Computed values

Q: What does HSE06 give for a (111)-oriented film of EuPd3 (~7 Å thick, outermost Eu replaced by Y)?
A: The WF is 4.0 eV.

Task: estimate the optB88-vdW result for the (10-10) surface of Zr6VGa2 (P-62m) (6.5 Å film).
Answer: WF 3.9 eV

Q: What does r2SCAN give for the (11-20) surface plane of rhombohedral LaAu4AgGa2 (R-3m) (slab thickness = 4.4 Å)?
A: The WF is 4.0 eV.

Q: What does HISS give for the (001) surface of Ni4Al (I4/m) (3.5 Å film)?
A: The WF is 4.8 eV.

Task: estimate the WC result for a (0001)-oriented film of FeCo4 (parent-cubic {111} orientation, thickness of about 8 Å, with replacement of the outermost cobalt by nickel).
Answer: WF 4.0 eV

Q: What does HSEsol give for the (100) surface plane of tetragonal Ir2CoNi (I-4m2) (slab thickness = 7.2 Å) (remark: doubtful)?
A: The WF is 5.0 eV.

Q: What does WC give for the (110) surface plane of monoclinic Zr8N3O2 (C2/m) (slab thickness = 11.0 Å)?
A: The WF is 2.3 eV.

Q: What does r2SCAN give for the (110) surface plane of cubic MgZrIrAl (F-43m) (slab thickness = 11.3 Å)?
A: The WF is 3.8 eV.

Task: estimate the r2SCAN result for a (001)-oriented film of Y5InTe4 (around 9 Å in thickness, indices relative to the ordered structure's axes, outermost In exchanged for Tl).
Answer: WF 3.1 eV

Q: What does PBEsol give for a (110) film of Zr3Te (about 10 Å thick)?
A: The WF is 3.9 eV.

Task: estimate the r2SCAN+rVV10 result for the (110) surface plane of orthorhombic FeAl (iron monoaluminide) (Imma) (slab thickness = 9.6 Å).
Answer: WF 4.4 eV

Q: What does r2SCAN give for the (100) surface plane of orthorhombic Cu2ZnAl2 (Pmmn) (slab thickness = 4.1 Å)?
A: The WF is 4.5 eV.

Q: What does r2SCAN give for the (100) surface plane of tetragonal LaCuNiGe2 (I-4m2) (slab thickness = 4.2 Å)?
A: The WF is 3.8 eV.

Q: What does PBEsol give for the (001) surface of Ru2GeSi (P21) (4.8 Å film)?
A: The WF is 4.8 eV.

Q: What does LDA give for the (11-20) surface plane of rhombohedral BaNiGe2 (R-3m) (slab thickness = 8.1 Å)?
A: The WF is 3.3 eV.

Q: What does vdW-DF3-opt2 give for a (10-10)-oriented film of La6In2Sb (around 8 Å in thickness, indices relative to the ordered structure's axes, outermost In exchanged for Zn)?
A: The WF is 3.2 eV.

Task: estimate the PBEsol+D3(BJ)-ATM result for the (001) surface plane of cubic NpSb (neptunium monoantimonide) (Fm-3m) (slab thickness = 15.3 Å).
Answer: WF 4.0 eV

Q: What does r2SCAN give for the (110) surface plane of tetragonal SrSc4Zn5 (P4/mmm) (slab thickness = 9.6 Å)?
A: The WF is 3.5 eV.

Q: What does PBEsol give for the (11-20) surface plane of hexagonal Ti4AuZnC2 (P-6m2) (slab thickness = 7.6 Å)?
A: The WF is 3.5 eV.

Task: estimate the r2SCAN+SOC result for the (100) surface plane of monoclinic Nb5V (C2/m) (slab thickness = 19.4 Å).
Answer: WF 3.7 eV

Q: What does PBEsol give for the (0001) surface plane of hexagonal La3Co3Bi (P63/m) (slab thickness = 4.2 Å)?
A: The WF is 2.8 eV.

Task: estimate the r2SCAN result for the (11-20) surface plane of trigonal SrLaCu2Sb2 (P-3m1) (slab thickness = 8.8 Å).
Answer: WF 3.2 eV

Q: What does r2SCAN+rVV10 give for the (010) surface plane of orthorhombic Nb5Cr (Cmmm) (slab thickness = 13.4 Å)?
A: The WF is 4.6 eV.

Q: What does rev-vdW-DF2 give for a sheet of Zn2In2S5 (R3m) (1 layer) (remark: doubtful)?
A: The WF is 7.1 eV.